Computed values

crystal & space group & system & functional & result \\
\hline
TiCr$_2$ & No. 227 & Na$_{\mathrm{Cr}}$, 1 in 16 & HISS & DOS within ~0.4 eV of E$_F$ 0.571 states/eV per atom \\
aluminum manganese tungsten oxide (Al₂MnWO₈) & Cmmm, no. 65 & neutral aluminum antisite on the tungsten site (Al_W), simulation box of 48 atoms & DFT (r2SCAN) & average displacement of first-nearest-neighbor atoms away from the defect site -0.006 Å; largest host-atom relaxation distance 0.066 Å \\